First-principles data

According to PET-OMat-S (machine-learned potential), HfZr2TiN4 (P4mm) has a shear modulus (Hill average) of 136.2 GPa, a Young's modulus (Hill average) of 344.6 GPa, an elastic constant C11 of 425.5 GPa, an elastic constant C12 of 198.8 GPa, an elastic constant C13 of 115.7 GPa and an elastic constant C33 of 485.3 GPa.
At the PET-OMat-S (machine-learned potential) level, Ti5V7 (P-3m1) shows a shear modulus (Hill average) of 14.40 GPa, a Young's modulus (Hill average) of 41.59 GPa, an elastic constant C11 of 152.9 GPa, an elastic constant C12 of 107.4 GPa, an elastic constant C13 of 109.4 GPa and an elastic constant C33 of 149.6 GPa.
At the MACE-MPA-0 (machine-learned potential) level, Ti3In2Se6 (C2/m) shows a shear modulus (Hill average) of 21.29 GPa, a Young's modulus (Hill average) of 51.69 GPa, a Poisson's ratio (Hill average) of 0.214, a longitudinal speed of sound in a polycrystal of 3.300 km/s, a transverse speed of sound in a polycrystal of 1.991 km/s and an elastic Debye temperature of 227.8 K.
At the SevenNet-l3i5 (machine-learned potential) level, Zr2Ni2Ag (P4/mbm) shows a shear modulus (Hill average) of 40.66 GPa, a Young's modulus (Hill average) of 111.0 GPa, an elastic constant C11 of 188.1 GPa, an elastic constant C12 of 118.1 GPa, an elastic constant C13 of 112.3 GPa and an elastic constant C33 of 173.3 GPa.
At the SevenNet-l3i5 (machine-learned potential) level, In8Si3GeO4 (C2) shows a shear modulus (Hill average) of 9.79 GPa, a Young's modulus (Hill average) of 27.05 GPa, a highest zone-centre vibration of the computed cell of 291.5 cm⁻¹, an energy of mixing from In2GeO and In2SiO in the I-42d structure of -0.661 meV/atom, a Poisson's ratio (Hill average) of 0.382 and a longitudinal speed of sound in a polycrystal of 3.148 km/s.
At the MACE-MPA-0 (machine-learned potential) level, Rb2Hg2SnI4 (I4/mmm) shows a shear modulus (Hill average) of 4.10 GPa, a Young's modulus (Hill average) of 11.13 GPa, an elastic constant C11 of 20.31 GPa, an elastic constant C12 of 11.36 GPa, an elastic constant C13 of 8.18 GPa and an elastic constant C33 of 20.69 GPa.
According to PET-OMat-S (machine-learned potential), Pt4AuCu (P4/mmm) has a shear modulus (Hill average) of 49.91 GPa, a Young's modulus (Hill average) of 138.3 GPa, an elastic constant C11 of 318.0 GPa, an elastic constant C12 of 134.0 GPa, an elastic constant C13 of 170.6 GPa and an elastic constant C33 of 229.6 GPa.
According to MACE-MPA-0 (machine-learned potential), Pd5Se2 (C2/c) has a shear modulus (Hill average) of 11.75 GPa, a Young's modulus (Hill average) of 33.99 GPa, a Poisson's ratio (Hill average) of 0.446, a longitudinal speed of sound in a polycrystal of 3.511 km/s, a transverse speed of sound in a polycrystal of 1.095 km/s and an elastic Debye temperature of 145.3 K.
At the GGA-PBEsol level, Cd3O2S (Cc) shows a shear modulus (Hill average) of 15.77 GPa, a Young's modulus (Hill average) of 44.61 GPa, a Poisson's ratio (Hill average) of 0.414, a longitudinal speed of sound in a polycrystal of 4.238 km/s, a transverse speed of sound in a polycrystal of 1.620 km/s and an elastic Debye temperature of 206.9 K.
According to PET-OMAD-S (machine-learned potential), Ga6AlInAs7Sb (Cm) has a shear modulus (Hill average) of 33.04 GPa, a Young's modulus (Hill average) of 83.69 GPa, a highest zone-centre vibration of the computed cell of 328.6 cm⁻¹, an energy of mixing from Ga6Al2As7Sb and Ga6In2As7Sb in the Cm structure of 1.782 meV/atom, a Poisson's ratio (Hill average) of 0.266 and a Vickers hardness (empirical estimate) of 4.989 GPa.
At the PET-MAD-S 1.6 (machine-learned potential) level, SnCSi8 (Cm) shows a shear modulus (Hill average) of 57.62 GPa, a Young's modulus (Hill average) of 142.2 GPa, a highest zone-centre vibration of the computed cell of 710.4 cm⁻¹, an energy of mixing from SnSi4 and CSi4 in the Imm2 structure of 75.83 meV/atom, a Poisson's ratio (Hill average) of 0.234 and a longitudinal speed of sound in a polycrystal of 7.285 km/s.
At the PET-OMAD-S (machine-learned potential) level, Sn2PbCdTe4 (Cmmm) shows a shear modulus (Hill average) of 20.11 GPa, a Young's modulus (Hill average) of 52.22 GPa, a highest zone-centre vibration of the computed cell of 122.5 cm⁻¹, an energy of mixing from Pb3CdTe4 and Sn3CdTe4 in the Cmmm structure of -5.445 meV/atom, a Poisson's ratio (Hill average) of 0.299 and a longitudinal speed of sound in a polycrystal of 3.100 km/s.
At the MACE-MPA-0 (machine-learned potential) level, CrCo5 (Amm2) shows a shear modulus (Hill average) of 99.06 GPa, a Young's modulus (Hill average) of 256.6 GPa, a Poisson's ratio (Hill average) of 0.295, a longitudinal speed of sound in a polycrystal of 6.194 km/s, a transverse speed of sound in a polycrystal of 3.339 km/s and an elastic Debye temperature of 502.1 K.
At the MACE-MPA-0 (machine-learned potential) level, Ca4Pt3Ag (R-3m) shows a shear modulus (Hill average) of 24.62 GPa, a Young's modulus (Hill average) of 65.27 GPa, an elastic constant C11 of 97.58 GPa, an elastic constant C12 of 47.80 GPa, an elastic constant C13 of 40.18 GPa and an elastic constant C33 of 109.9 GPa.
According to optPBE-vdW, Be3ZnTe4 (P-43m) has a shear modulus (Hill average) of 32.62 GPa, a Young's modulus (Hill average) of 80.92 GPa, an elastic constant C11 of 83.36 GPa, an elastic constant C12 of 36.25 GPa, an elastic constant C44 of 40.57 GPa and a Poisson's ratio (Hill average) of 0.240.
At the PET-MAD-S 1.6 (machine-learned potential) level, CdHg2SeTe2 (Cmc21) shows a shear modulus (Hill average) of 13.64 GPa, a Young's modulus (Hill average) of 36.84 GPa, a Poisson's ratio (Hill average) of 0.351, a longitudinal speed of sound in a polycrystal of 2.903 km/s, a transverse speed of sound in a polycrystal of 1.392 km/s and an elastic Debye temperature of 144.8 K.